HSE06 run on Ti3Ni4Si4 in C2/m, no. 12, neutral titanium vacancy (13-fold site), 33-site supercell finished: theoretical HOMO-LUMO energy gap ΔE_HL = 0.000 eV
MGGAC run on Mo2Mn2CrFe in C2/m finished: near-Fermi-level density of states (DOS, window half-width ≈ 0.4 eV) = 1.187 states/eV per atom
MACE-MPA-0 (machine-learned potential) run on Ag3AsO4 (trisilver arsenate) in P-43n, no. 218, substitutional sodium impurity at the arsenic site, on 1 of 4 sublattice sites finished: energy of substitution = 4.06 eV
MS2 run on ZrNbW4 in F-43m, neutral Nb-on-W antisite, 24-atom cell finished: near-Fermi-level density of states (DOS, window half-width ≈ 0.4 eV) = 0.521 states/eV per atom
TM run on K3Ir2O6 in R-3, no. 148, neutral iridium vacancy (site 2 of 3), 44-site supercell (remark: doubtful: differences from other cells or methods may come from unequal k-meshes, smearings or other settings) finished: largest on-site spin moment = 1.340 Bohr magnetons
MACE-MPA-0 (machine-learned potential) run on Cd2HgTe3 in Imm2, no. 44 finished: volume per atom = 36.9 Å^3/atom
r²SCAN run on BaSrAu4 (11-20) surface in P6/mmm, no. 191, 7.1 Å thick finished: near-Fermi-level density of states (DOS, window half-width ≈ 0.2 eV) = 0.307 states/eV per atom
r²SCAN run on 1T-vanadium(IV) sulfide, substitutional tin impurity at the sulfur site, on 1 of 18 sublattice sites (remark: doubtful: it includes the strain energy of another functional's geometry) finished: energy of substitution = 0.58 eV
HSE06 run on V2CrMn (110) surface in Fm-3m, no. 225, 8.1 Å thick finished: work function φ = 4.90 eV
PET-OMat-S (machine-learned potential) run on CoMnVS4 in Cm, no. 8 finished: speed of sound (shear waves, polycrystal) = 3.838 km s⁻¹, θ_D from elastic constants = 521.5 K
HISS run on HgZnSSe in Cm, no. 8, substitutional tellurium impurity at the sulfur site (next to 1 Hg and 3 Zn), on 1 of 9 sublattice sites finished: theoretical max. energy gap near E_F = 1.144 eV, theoretical HOMO-LUMO energy gap ΔE_HL = 1.144 eV
PBEsol run on CaCu6As2 in P4/mmm, no. 123, neutral copper-on-arsenic antisite defect, 36-atom supercell, referenced to the pure elements finished: E_f = 0.88 eV
r²SCAN run on Hf3Zr3CN5 in P3m1, no. 156, neutral hafnium vacancy (site 1 of 3), 36-site supercell finished: near-Fermi-level density of states (DOS, window half-width ≈ 0.4 eV) = 0.237 states/eV per atom
r²SCAN run on Mg5Y6Bi in Immm, no. 71, neutral yttrium vacancy (next to 1 Bi, 7 Mg and 6 Y), 24-site supercell finished: near-Fermi-level density of states (DOS, window half-width ≈ 0.4 eV) = 0.836 states/eV per atom
DD-PBE0 run on InAl6Sb7 in R3m, no. 160, neutral antimony vacancy (site 6 of 7), 42-site supercell (remark: doubtful) finished: net magnetic moment of the simulation cell (spin only) = 0.000 Bohr magnetons, largest on-site spin moment = 0.000 Bohr magnetons
HSE06 run on VRh in P4/mmm, no. 123 finished: theoretical E_gap = 0.00 eV
PBEsol+DMFT run on MoGeO2 (11-20) surface in R-3m, no. 166, 4.2 Å thick finished: largest long-lived d-shell local moment in the paramagnetic state = 0.815 Bohr magnetons, max. d-shell μ_inst = 1.696 Bohr magnetons, quasiparticle mass enhancement = 1.967
r²SCAN+rVV10 run on MgSnGe2O6 in R3, sheet, 1 layer finished: mean nearest-neighbour (NN) spacing = 1.915 Å, thickness d from the bottommost to the topmost atom = 3.550 Å, lattice parameter a = 4.982 Å
PBEsol run on Mg2InAsN4 in Pmn2_1, no. 31 finished: orientationally averaged electronic relative permittivity ε_r,∞ = 5.490, long-wavelength index of refraction (isotropic average) = 2.343
LDA run on IrCo2Al4 in Cmmm, no. 65 finished: near-Fermi-level density of states (DOS, window half-width ≈ 0.4 eV) = 0.467 states/eV per atom
PBEsol run on Li2MgCoF6 in R3, no. 146, neutral lithium vacancy (3-fold site), 40-site supercell finished: net magnetic moment of the simulation cell (spin only) = 13 Bohr magnetons, largest on-site spin moment = 2.796 Bohr magnetons
LDA run on K3Ta2PbO9 in P-3m1, neutral K vacancy (site 2 of 2), 30-atom cell, from the pure elements (remark: doubtful: it includes the strain energy of another functional's geometry) finished: E_f = 5.52 eV
revTPSS run on TiIr2 in Fd-3m, no. 227 finished: near-Fermi-level density of states (DOS, window half-width ≈ 0.4 eV) = 1.234 states/eV per atom
HSEsol run on Ba2MgSbO6 in Fm-3m finished: near-Fermi-level density of states (DOS, window half-width ≈ 0.4 eV) = 0.564 states/eV per atom